A15 Mo3Ga in Pm-3n, no. 223 by LDA -> density of states within about 0.2 eV of the Fermi energy 0.435 states/eV per atom